First-principles data

When zirconium nitride in P6_3/mmc, No. 194 is calculated with SCAN (remark: doubtful), the average v_F is 4.701 10⁵ m/s.

When CsCl-type HfOs is calculated with DFT (PBE) (remark: doubtful), the average v_F is 7.020 10⁵ m/s.